According to r²SCAN+rVV10, 4H-SnSe2 in P63mc (at 600 K) has a lattice thermal conductivity of 3.4 W/(m K), an isotopically pure lattice thermal conductivity of 3.5 W/(m K), a lattice thermal conductivity in 100 nm grains of 2.6 W/(m K), a lattice thermal diffusivity of 2.2 mm²/s, an isochoric heat capacity of 1.56 MJ/(m³ K) and a heat capacity weighted anharmonic linewidth percent of frequency of 3.3.
At the r2SCAN level, AuKF₄ in #140 shows a percent change of axes for 1 percent of volume (a) of 0.44 and a percent change of axes for 1 percent of volume (c) of 0.12.
At the r2SCAN level, SrAl2(PO4)2F2 in P212121 (remark: signs depend on the cell's orientation) shows a piezoelectric stress coefficient (e14) of -0.81 C/m², a piezoelectric stress coefficient (e25) of -0.05 C/m² and a piezoelectric stress coefficient (e36) of 0.02 C/m².
According to r²SCAN+U, CoMgCuO₄ in #74 (at 300 K) has a cubic forces at classical thermal displacements percent of harmonic of 15, a four phonon percent of heat carrying phonons scattering of 2 and a tunnelling percent of conductivity of 1.